{"compound": "LaTi0.75Sc0.25O3", "space_group": "Pnma", "system": "random alloy", "method": "hybrid DFT (HSE06)", "calculated band gap [eV]": 2.0}
{"compound": "CaCeGeO5", "space_group": "C2/c, #15", "method": "DFT (r2SCAN)", "calculated band gap [eV]": 2.5}
{"compound": "La3Nb0.2Sb0.8O7", "space_group": "Cmcm, #63", "system": "substitutionally disordered alloy", "method": "hybrid DFT (HSE06)", "calculated band gap [eV]": 4.8}
{"compound": "Sn0.857Mo0.143S2", "space_group": "P-3m1, #164", "system": "substitutionally disordered alloy", "method": "hybrid DFT (HSE06)", "calculated band gap [eV]": 0.8}
{"compound": "In0.5Sc0.5TaO4", "space_group": "P2/c, #13", "system": "substitutionally disordered alloy", "method": "hybrid DFT (HSE06)", "calculated band gap [eV]": 5.5}
{"compound": "AsCrNi", "space_group": "P-62m, #189", "method": "DFT (r2SCAN)", "calculated band gap [eV]": 0.0}
{"compound": "Cu2Cd0.5Mn0.5SiS4", "space_group": "Pmn21, #31", "system": "substitutionally disordered alloy", "method": "hybrid DFT (HSE06)", "calculated band gap [eV]": 2.6}
{"compound": "YV0.5P0.5O4", "space_group": "I41/amd, #141", "system": "substitutionally disordered alloy", "method": "hybrid DFT (HSE06)", "calculated band gap [eV]": 4.8}
{"compound": "TiSe5", "space_group": "Cmcm", "method": "r2SCAN+rVV10", "calculated band gap [eV]": 0.0}
{"compound": "B3Ba3F5O9Sr4", "space_group": "P63mc, #186", "method": "DFT (r2SCAN)", "calculated band gap [eV]": 5.0}
{"compound": "Sc0.246Y0.754N", "space_group": "Fm-3m, #225", "system": "substitutionally disordered alloy", "method": "hybrid DFT (HSE06)", "calculated band gap [eV]": 1.1}
{"compound": "Sr4Hf2.286Ti0.714O10", "space_group": "I4/mmm, #139", "system": "substitutionally disordered alloy", "method": "hybrid DFT (HSE06)", "calculated band gap [eV]": 4.4}